formula	symmetry	functional	atomic volume [Å^3/atom]
TlZrS2	P63/mmc	DFT-r2SCAN	24.2
Cr4AlGeC2	P-6m2, no. 187	DFT-r2SCAN	11.3
InSnCl3	Cmc2_1, no. 36	r2SCAN+rVV10	29.0
dipotassium hexafluorostannate	P31c, no. 159	DFT-r2SCAN	16.2